First-principles data

[r²SCAN] Pd4Se [P-421c], -3% biaxial strain in the (001) plane: lattice strain perpendicular to the (001) planes = 5.070 %